DFT results

When MgGa2Bi2Se [P63/mmc] is calculated with rev-vdW-DF2, the magnetic moment is 0.0 Bohr magnetons per atom. We ran a learned potential, quasi-harmonic to first order, on a structure that the potential relaxed and DFT didn't on AlNb2Sn3Zr3 [P6_3/mcm] and found that its αc (300 K, MLIP) is 8.8 10⁻⁶/K. When Lu5BCF [P-3m1] is calculated with DFT-r2SCAN, the enthalpy of formation is -1.0 eV/atom. When LiBeF3 [R3c] is calculated with r2SCAN+rVV10, the crystallographic density Dx is 1.95 g/cm^3, the ΔE vs. competing phases is 53 meV atom⁻¹ and the atomization energy per atom is 4.99 eV/atom. We ran Boltzmann equation in r2SCAN+rVV10 on KSTe [I-42d] (temperature: 300) and found that its average lattice thermal conductivity at 300 K from the Boltzmann transport equation with r2SCAN is 0.44 W/m-K, its r2SCAN BTE phonon thermal conductivity κph in the direction of poorest heat conduction at 300 K is 0.40 W/m-K, its ratio of maximum to minimum directional lattice thermal conductivity at 300 K from the Boltzmann transport equation with the r2SCAN functional is 1.16, its mode-averaged phonon linewidth normalized by frequency at 300 K in r2SCAN with van der Waals corrections is 5.2 % and its coherence fraction κC/(κP + κC) at 300 K in vdW-corrected r2SCAN is 40 %. When K2Na3LiSb2 [R3m] is calculated with DFT-HSE06, the computed band gap Eg is 1.6 eV. We ran PBE linear response on MnMo7 [Im-3m] (transition: Curie) and found that its θCW (linear response) is 432 K. We ran HSE06+D3 on K3NaH4 [Pm-3m] and found that its volume per atom is 19 Å3/atom.